Q: What does BEEF-vdW give for a (100)-oriented surface of TiCoGe in Pnma (9.2 Å film)?
A: The density of states N(E) averaged over approximately E<sub>F</sub> ± 0.2 eV is 0.645 states/eV per atom.